First-principles data

| compound | symmetry | functional | average volume per atom [Å^3/atom] |
|---|---|---|---|
| BaSrTi2O6 | P4/mmm | r²SCAN | 12.3 |